Simulation summary

Task: estimate the ensemble Monte Carlo (on r2SCAN's valleys corrected by HSE06) result for Be2SeS (P-4m2).
Answer: electron velocity roll-off from the peak field Ep to 2E_p 11 %, electron peak velocity v_peak 2.09 10⁷ cm/s, electric field to reach 90% of the maximum electron drift velocity 99 kV/cm, longitudinal electron mobility (∥ E, Monte Carlo) 1000 cm² V⁻¹ s⁻¹, electron ⟨E⟩ at 100 kV/cm 0.103 eV and transient electron drift velocity averaged over the initial 50 nm at 100 kV/cm 1.78 10⁷ cm/s

Q: What does ensemble Monte Carlo (on r2SCAN's valleys corrected by HSE06) give for Cu2InBS4 (I-4, tetragonal)?
A: The electron velocity roll-off from the peak field Ep to 2E_p is 22 %, the electron peak velocity v_peak is 1.43 10⁷ cm/s, the electric field to reach 90% of the maximum electron drift velocity is 37 kV/cm, the longitudinal electron mobility (∥ E, Monte Carlo) is 520 cm² V⁻¹ s⁻¹, the field Ep at the maximum of the electron velocity-field characteristic is 54 kV/cm and the electron ⟨E⟩ at 100 kV/cm is 0.369 eV.

Task: estimate the ensemble Monte Carlo (on r2SCAN's valleys corrected by HSE06) result for InSe2 (C2/m, monoclinic) (remark: with imaginary phonons left out).
Answer: electron velocity roll-off from the peak field Ep to 2E_p 29 %, electron peak velocity v_peak 1.00 10⁷ cm/s, electric field to reach 90% of the maximum electron drift velocity 16 kV/cm, longitudinal electron mobility (∥ E, Monte Carlo) 650 cm² V⁻¹ s⁻¹, field Ep at the maximum of the electron velocity-field characteristic 21 kV/cm and electron ⟨E⟩ at 20 kV/cm 0.127 eV

Q: What does ensemble Monte Carlo (on r2SCAN's valleys corrected by HSE06) give for GeSiSe3 (C2/m, monoclinic)?
A: The electron velocity roll-off from the peak field Ep to 2E_p is 20 %, the electron peak velocity v_peak is 1.42 10⁷ cm/s, the electric field to reach 90% of the maximum electron drift velocity is 60 kV/cm, the longitudinal electron mobility (∥ E, Monte Carlo) is 330 cm² V⁻¹ s⁻¹, the field Ep at the maximum of the electron velocity-field characteristic is 89 kV/cm and the electron ⟨E⟩ at 100 kV/cm is 0.208 eV.

Q: What does ensemble Monte Carlo (on r2SCAN's valleys corrected by HSE06) give for Mg2In4Se3S5 (Cm, monoclinic)?
A: The electron velocity roll-off from the peak field Ep to 2E_p is 21 %, the electron peak velocity v_peak is 1.92 10⁷ cm/s, the electric field to reach 90% of the maximum electron drift velocity is 37 kV/cm, the longitudinal electron mobility (∥ E, Monte Carlo) is 660 cm² V⁻¹ s⁻¹, the field Ep at the maximum of the electron velocity-field characteristic is 51 kV/cm and the electron ⟨E⟩ at 100 kV/cm is 0.631 eV.

Q: What does ensemble Monte Carlo (on r2SCAN's valleys corrected by HSE06) give for 2H-GaP?
A: The electron velocity roll-off from the peak field Ep to 2E_p is 8 %, the electron peak velocity v_peak is 1.01 10⁷ cm/s, the electric field to reach 90% of the maximum electron drift velocity is 90 kV/cm, the longitudinal electron mobility (∥ E, Monte Carlo) is 1100 cm² V⁻¹ s⁻¹, the electron ⟨E⟩ at 20 kV/cm is 0.115 eV and the transient electron drift velocity averaged over the initial 50 nm at 20 kV/cm is 0.63 10⁷ cm/s.